formula  system  theory  remark  result
a-Si3N4 carrying 4.3 F and 4.3 NH per square nanometre  Br atom (no bond to the surface; accepting 2 H bonds from N) of reacted HBr (split into Br (with no bond to the surface) and H (on N)), coverage 0.86 per nm²  r2SCAN ΔSCF on r2SCAN+rVV10 geometries  not checked against measurements; one small patch, and a learned potential made the glass; the surface is metastable, as it has a lower form; other products may be lower  core-level Br 3d5/2 binding-energy shift (relative to Br bonded to H in gaseous HBr) -5.37 eV; initial-state part of the Br 3d5/2 shift (relative to Br bonded to H in gaseous HBr) -3.24 eV; final-state (screening) part of the Br 3d5/2 shift (relative to Br bonded to H in gaseous HBr) -2.13 eV
nitrided SiO2 on Si0.75Ge0.25(110) strained to the Si lattice constant  Si atom (bonded to 3 O at 1.60 to 1.61 Å and 1 N at 1.73 Å; bonded to the added O; 0.8 Å into the amorphous SiO2 from the interface) at an N dangling bond (backed by two Si) with O in place of the N (charge 0; 0.1 Å into the amorphous SiO2 from the interface) in a stack  HSE06 ΔSCF  atoms' shifts narrowly missed their lab check; one small model of the interface; the frozen core made Si's shifts 12% too large in test molecules  core-level Si 2p binding-energy shift (relative to the same atom without the defect) 0.37 eV